Formula; Space group; Case; Theory; Remark; Phonon frequency (below which 50% of the heat is carried) [THz]; Phonon mean free path (below which 50% of the heat is carried) [nm]
zinc-blende BP; F-43m; F on P's site, charge -1, 1 unpaired electron, F relaxed off the site, no free-carrier scattering, 1e20 defects/cm³, 300 K, relaxation-time approximation; PBEsol (partly with r2SCAN force constants) + T-matrix and Boltzmann transport; "the same calculation in r2SCAN missed its lab check on dopants that give free carriers; leaves out scattering by the defect's spin or reorientation; from a small supercell, whose images affect the defect strongly"; 2.6; 810
ZnInGaO4; R3m; interstitial Al, ordered model, charge +3, no free-carrier scattering, 1e20 defects/cm³, 300 K, relaxation-time approximation; r2SCAN + T-matrix and Boltzmann transport; "this method missed its lab check on dopants that give free carriers; the defect's scattering is probably a little low; the real, disordered material conducts heat much less well"; 1.2; 310
4H-SiC; -; Mn_Si center, 4H polytype, quasi-cubic (k) Si site, charge -1, 4 unpaired electrons, no free-carrier scattering, 1e20 defects/cm³, 300 K, relaxation-time approximation; PBEsol (partly with r2SCAN force constants) + T-matrix and Boltzmann transport; "the same calculation in r2SCAN missed its lab check on dopants that give free carriers; the defect's scattering is probably a little low; leaves out scattering by the defect's spin or reorientation; rough, as its electronic state depends on the k-points; rough, as an atom is too loosely held to be harmonic; sensitive to a small gap between the defect's levels"; 5.1; 65
alpha-Al2O3; -; Fe_i center, charge +3, 1 unpaired electron, no free-carrier scattering, 1e20 defects/cm³, 300 K, relaxation-time approximation; HSE06 (partly with r2SCAN force constants) + T-matrix and Boltzmann transport; "the same calculation in r2SCAN missed its lab check on dopants that give free carriers; the defect's scattering is probably a little low; leaves out scattering by the defect's spin or reorientation"; 3.9; 63
bixbyite In2O3; Ia-3; Co on In's site, S6-symmetric In site, charge +1, 1 unpaired electron, no free-carrier scattering, 1e20 defects/cm³, 300 K, relaxation-time approximation; HSE06 (partly with r2SCAN force constants) + T-matrix and Boltzmann transport; "the same calculation in r2SCAN missed its lab check on dopants that give free carriers; the defect's scattering is probably a little low; leaves out scattering by the defect's spin or reorientation; the change in the bonds probably reaches beyond the atoms calculated"; 1.5; 120